Computed values

Formula & Symmetry & Case & Theory & Remark & Result \\
\hline
β-Si$_3$N$_4$ & P6$_3$/m & C$_{i}$ defect, charge +3, spin 1/2, about Cs symmetry, nucleus: Si with 4 N at 1.70 to 1.86 Å, 2.83 Å from the atom with the most spin, mean of 2 alike & PBEsol on HSE06 geometries & - & site spin magnetisation (Voronoi-cell integration) 0.013 electrons \\
low-density non-crystalline InGaZnO$_4$ (mass density 4.75 g/cm³) & - & In atom (bonded to 5 O at 2.05 to 2.20 Å), quenched sample no. 7, free of defects & r2SCAN & such values missed their lab check, which had only other elements; a learned potential made the glass & ¹¹⁵In quadrupolar coupling constant C_Q 363 MHz; electric field gradient asymmetry parameter 0.17 \\
amorphous gallium-zinc oxide (1:5 Ga:Zn) & - & Zn atom (bonded to 4 O; 3.98 Å from the defect) at an O vacancy holding one H (charge +1; as H on metal; the missing O was bonded to 4 Zn; nearest metals Zn at 1.7 Å, Zn at 2.1 Å, Zn at 2.7 Å, Zn at 2.7 Å and Ga at 3.2 Å) & r2SCAN & such values missed their lab check; a learned potential made the glass & ⁶⁷Zn quadrupolar coupling constant C_Q 31.4 MHz; electric field gradient asymmetry parameter 0.11 \\
ZrO$_2$:Mg (Pca2₁, 6.25% cation-site substitution, 3.12% of O sites vacant for charge balance) & - & mechanically free, single Zr$_{30}$Mg$_2$O$_{62}$ SQS, monodomain, long axis as 1, polarization as 3, sign of P taken from the fluorite reference & r2SCAN+rVV10 & not checked against measurements & piezoelectric tensor component e$_{33}$ -0.63 C/m2; piezoelectric tensor component e$_{31}$ 0.30 C/m2; piezoelectric tensor component e$_{32}$ -1.46 C/m2; piezoelectric tensor component e$_{15}$ 0.06 C/m2; piezoelectric tensor component e$_{24}$ 0.92 C/m2 \\
CH$_3$NCH_ads → CH$_3$NC_ads + H_ads on aluminum-terminated RuAl(100) & - & - & r2SCAN+rVV10//rev-vdW-DF2 & not checked against measurements & energy change of the surface reaction, each species adsorbed on its own 0.96 eV \\
Ta(NMe2)5 adsorbed on bare bixbyite In2O3(111) & - & adsorbed without dissociation, 0.56/nm² & r2SCAN+rVV10 & partly dissociated, with a bond stretched by over 18% & E$_{def}$(surface) 1.51 eV; deformation energy of the adsorbate 4.24 eV; adsorbate-surface interaction energy E$_{int}$ at the adsorbed geometry -7.93 eV; nonlocal vdW term of the adsorption energy -1.19 eV \\
Al(C2H5)2 adsorbed on Al/Ni-terminated NiAl(110) & - & - & r2SCAN+rVV10//rev-vdW-DF2 & the same calculation in rev-vdW-DF2 missed its lab check & formation energy, ΔE$_{form}$, using solid Al, CH$_4$ gas and H$_2$ gas as references 1.78 eV \\
Cu & Fm$\bar{3}$m & sheared along [11$\bar{2}$] on (111), cell otherwise free to relax & r2SCAN & - & true shear stress at a shear strain of 1.4% 0.50 GPa; true shear stress at a shear strain of 3.5% 1.12 GPa; true shear stress at a shear strain of 7% 1.88 GPa; true shear stress at a shear strain of 10.5% 2.27 GPa; true shear stress at a shear strain of 12.2% 2.35 GPa; true shear stress at a shear strain of 14% 2.34 GPa \\
Re(0001) at a terrace loading of 1.0 F/nm² & - & etch step *ReF4 + *F → ReF5(g) (the Re is an adatom, and takes F from the terrace), 1.05 nm^2 surface supercell & RPBE//r2SCAN+rVV10 & not checked against measurements; a higher saddle may lie on the way & activation barrier 0.77 eV; activation energy of the reverse reaction, measured from the adsorbed products 0.09 eV \\
α-GaN & - & Hg$_{Ga}$ defect, total spin moment of 2 μB in the +1 charge state and 1 μB in the 0 charge state & HSE06 + one-dimensional multiphonon theory & near or past the s-wave limit, so it only shows fast capture; such values missed their lab check badly, and real capture can be far faster & σ$_p$(T = 300 K) for direct multiphonon capture of a hole at a defect of charge 0 2.9e-14 cm²; σ$_p$(T = 150 K) for direct multiphonon capture of a hole at a defect of charge 0 4.7e-14 cm²; σ$_p$(T = 450 K) for direct multiphonon capture of a hole at a defect of charge 0 2.1e-14 cm²; direct multiphonon rate coefficient for hole capture at T = 300 K into the defect with initial charge q = 0 2.9e-07 cm³/s; activation energy of the hole capture cross section near 300 K for charge state 0 -0.02 eV \\
amorphous 1:2:1 indium-gallium-zinc oxide & - & O atom (bonded to 1 Ga and 2 Zn; 2.93 Å from the defect) at interstitial H (charge -1; as H on metal; nearest metals Zn at 1.7 Å, Ga at 1.9 Å, Ga at 2.5 Å, Ga at 2.8 Å and Zn at 3.1 Å) & LAK on r2SCAN geometries & such values missed their lab check; a learned potential made the glass; usually not the lowest form at this charge; includes a lasting rearrangement of the glass & oxygen-17 quadrupolar coupling C_Q 4.73 MHz \\
an N vacancy near the interface of Si3N4 on the polar faces of GaN & - & 4.0 Å into the amorphous Si3N4 from interface 2, the N face, (000-1), of GaN against Si3N4, at a site bonded to 3 Si & TASK & one site in one model; a metastable level in HSE06; the defect moves or rebonds away from this site; the same calculation in HSE06 missed its lab check & thermodynamic charge-state transition energy (0/-1) from the valence band top of GaN 2.01 eV \\
P at the Σ3 (111)[1-10] symmetric tilt grain boundary in bcc Mo & - & interstitial, 2.91 solute atoms per nm² & r2SCAN + Landauer transport & this method missed its lab check on pure metals' clean boundaries; may not be converged & solute-induced increase in specific grain boundary resistance 0.085 fΩ m²; resistance–area product (RA) 0.871 fΩ m²; mean electron reflectance 51.3 %; Landauer G/A 0.5888 ×10¹⁵ S/m² \\
clean W(110) single-crystal surface & - & ordered monolayer of the alkyne C8H6 (R-C≡CH → RCC* + ½ H2, R = phenyl), 2-molecule cell, 4.04 molecules/nm² & rev-vdW-DF2 & - & average number of molecule–surface bonds 6 per molecule; average C(molecule)–W(surface) bond distance 2.23 angstrom \\
CuAl$_2$(001) surface reaction Al(CH$_3$)$_2$ClI* → Al(CH$_3$)$_2$Cl* + I* (θ phase, Al-terminated slab, 8.2 at./nm² of preadsorbed Cl) & - & cell cross-section 1.46 nm^2 & rev-vdW-DF2 & this method missed its lab check on clean surfaces' barriers; the surface itself rearranges; the layer rearranges into a higher form than its reference, and a lower one may exist; only an estimate, as no saddle converged; it binds differently on the clean surface & change in transition-state energy from the clean surface, with both energies relative to the gas 1.70 eV \\
gaseous HfCpH & - & name: (cyclopentadienyl)hydridohafnium & ωB97X-D3(BJ) & a ground state's spin is unsure; a structure keeps a stray imaginary mode & length of the shortest bond between central Hf and ligand C 2.494 angstrom; largest Hf–C separation between centre and ligand 2.532 angstrom; center–ligand internuclear distance R(Hf–H) 1.886 angstrom; Cp–Hf–H bond angle 179 ° \\
Al(C$_2$H$_5$)F$_2$_ads → Al(C$_2$H$_5$)F_ads + F_ads on aluminum-terminated Al$_3$Ti(110) & - & - & rev-vdW-DF2 & this method puts whole depositions too far uphill & energy change of the surface reaction, each species adsorbed on its own 0.46 eV \\
gas-phase dissociative ionization e⁻ + TaCl4(OtBu) → TaCl3(OtBu) + Cl⁺ + 2 e⁻ & - & - & B2GP-PLYP-D3(BJ)//ωB97X-D3(BJ) & not checked against measurements & reaction threshold energy from thermochemistry at 0 K 16.93 eV \\
a-SiCN:H with 39 at.% H (modeled as Si$_{36}$N$_{22}$C$_{28}$H$_{54}$) & - & reaction Si-CH3 + HCl → Si-Cl + CH4 of one molecule with one Si-CH3 bond, at one typical 1.87 Å bond of the attacked SiC4 unit, leaving-group C attached to 3 H and 1 Si, its other bonds at 111°, 111° and 112° to this one & r2SCAN+rVV10 & the glass is a bond-switching model; a higher saddle may lie on the way & zero-point correction to E$_{TS}$, with the free gas and the empty glass as reference 0.00 eV \\
alpha-cristobalite SiO$_2$ (101) surface, single silanol coverage 4.9 /nm² & - & reaction O-H* + Ir(MeCp)(chd) → O-Ir(chd)* + MeCpH (first ligand exchange; chd = 1,3-cyclohexadiene), periodic surface cell, 1.63 nm² & r2SCAN+rVV10 & this method missed its lab check on barriers & ΔE‡ (from the adsorbed state) 1.57 eV; apparent activation energy (TS relative to the separated reactants) 0.65 eV; reverse reaction barrier relative to the adsorbed product state 0.66 eV; overall activation energy, largest rise from any state to a later one, with desorption included 2.41 eV \\
amorphous Si$_{44}$N$_{62}$H$_{26}$ (a model of SiN:H at 20 at.% H concentration) & - & one He atom, TS, bottleneck of a single cell, ring of 6 Si + 6 N, center 1.3 Å from nearest unperturbed host atom, min. contact He–H 1.67 Å & r2SCAN+rVV10 & the glass is a bond-switching model & ω$_{harm}$ of the guest (highest mode, fixed host) 750 cm⁻¹; 2nd highest harmonic frequency of the guest (host atoms fixed) 450 cm⁻¹ \\
H$_3$PO$_4$-assisted hydrolysis of the Si–H bond of the silicon cluster model SiH(SiH$_3$)$_2$-H in aqueous solution & - & 1 M etchant, +3 explicit H2O, direct reaction, no adduct formed & ωB97M-V/C-PCM//B3LYP-D4 & this method missed its lab check; the change with temperature is unreliable & per-bond log10 TST rate (rate in s⁻¹) for 1 M etchant at T = 80 °C -9.8; per-bond log10 TST rate (rate in s⁻¹) for 1 M etchant at T = 160 °C -7.4 \\
amorphous In-Ga-Zn oxide (In:Ga:Zn = 3:1:1) & - & O atom (bonded to 3 In; 2.85 Å from the defect) at an O vacancy (charge +2; the missing O was bonded to 2 In, 1 Ga and 1 Zn; nearest metals Zn at 2.1 Å, In at 2.5 Å, In at 2.5 Å, Ga at 2.7 Å and In at 3.5 Å) & LAK on r2SCAN geometries & such values missed their lab check; a learned potential made the glass; includes a lasting rearrangement of the glass & oxygen-17 quadrupolar coupling C_Q 5.64 MHz \\
the gas-phase dissociation (CF3)2CO⁺ → CF3C(O)CF2⁺ + F & - & parent molecule: hexafluoroacetone & ωB97M-V//ωB97X-D3(BJ) & not checked against measurements & dissociation energy D_0 2.99 eV \\